Calculations on Si₂Cl₆ adsorbed on the PF₃-precovered Si-terminated Mo₃Si(110) surface (3.0 PF₃/nm²) (in-plane cell area 1.35 nm²) with r2SCAN+rVV10//rev-vdW-DF2 (remark: the same calculation in rev-vdW-DF2 missed its lab check on clean surfaces) yield an adsorption energy E_ads (negative = bound) of -0.67 eV.
With harmonic transition-state theory on r2SCAN+rVV10//rev-vdW-DF2, we obtain for the reaction CH4* → CH3* + H* on Al-terminated γ-TiAl(110) precovered with 4.4 Al(CH3) per nm² (in-plane cell area 1.37 nm²) (remark: the same calculation in rev-vdW-DF2 missed its lab check on clean surfaces' barriers; the slab's lower magnetic state isn't used) a log10 kf(200 °C) in s⁻¹ of -7.8, a log10 kf(300 °C) in s⁻¹ of -4.7, a log10 kf(400 °C) in s⁻¹ of -2.4, a log10 of the backward rate constant in site⁻¹ s⁻¹ at 300 °C and unit coverages of 2.5 and a log10 of the reactive sticking probability at 300 °C, assuming no blocking by the layer of -16.4.
Calculations on silicon (space group Fd-3m) substitutionally doped with manganese to 7.7×10²⁰ atoms/cm³ (1.56 atomic percent) (neutral impurities periodically arranged on sites of -43m symmetry, undoped crystal's r2SCAN cell dimensions, no spin-orbit interaction) with LAK on r2SCAN geometries (remark: not checked against measurements; the valence band edge is ill-defined) yield a dopant-induced shift ΔE of the lowest-lying sublevel of the majority-spin valence-band edge of -0.298 eV, a share of the majority-spin VBM spectral weight carried by the lowest split level of 62 %, a shift of the second-lowest majority-spin VBM-derived level upon doping of 0.812 eV and a majority-spin spectral weight carried by the second-lowest level arising from the splitting of the valence band maximum (VBM) of 35 %.
With DFT-r2SCAN, we obtain for Pt diffusing by the vacancy mechanism in hexagonal niobium nitride (P6̄m2, No. 187) (substituting for Nb, as a complex with a vacant Nb site) (remark: not checked against measurements) a vacancy–solute binding energy, positive for attraction of 0.99 eV.
Calculations on the reactant complex of the gas-phase ligand exchange Ir(cod)Cp + AlH3 → IrH(cod) + AlH2Cp (singlet; cod: 1,5-cyclooctadiene) with ωB97X-D3(BJ) yield a separation of the aluminum and carbon atoms between which the reaction forms a bond of 2.85 angstrom and a Mayer bond order of the Al–C bond formed in the reaction of 0.09.
With PBEsol ΔSCF on r2SCAN+rVV10 geometries, we obtain for a surface Ti atom (bonded to 6 Si, and to O of the adsorbate; 0.1 Å below the adsorbate-free surface's top heavy atom) beside reacted Mo(CO)6 (split into C6MoO5 (on Si and Ti) and O (on Si and Ti)) on clean C54-TiSi₂(001) (at a coverage of 0.64/nm²) (remark: its lab check passed, but had no case like this; the thin slab distorts; the surface is metastable, as it has a lower form; its calibration, in a metal, may not carry over; other products may be lower) a Ti 2p3/2 core-level binding energy relative to EF (calibrated against one experimental peak) of 453.78 eV.
With rev-vdW-DF2, we obtain for N migration (outward) at PtSi(011) (Si termination) (in the b < a < c setting, N surface density 1.3 atoms/nm², from the most stable site in the top 2.37 Å to the most stable adsorbed site) (remark: not checked against measurements; a whole plane shifted sideways, so it may depend on the slab's size; the saddle leads to a state with a displaced host atom; not the effective barrier, as the route passes a lower minimum that would trap the atom) an energy of the saddle point relative to the starting site, without zero-point energy of 1.37 eV.
Calculations on the gas-phase oxidative addition Ru(cymene) + PH3 → RuH(cymene)(PH2) (cymene: p-cymene) with r2SCAN-D4//ωB97X-D3(BJ) (ωB97X-V for some structures) (remark: the same calculation in ωB97M-V missed its lab check on transition metals' reaction enthalpies) yield a ΔHr(T = 298 K) of -262.4 kJ/mol.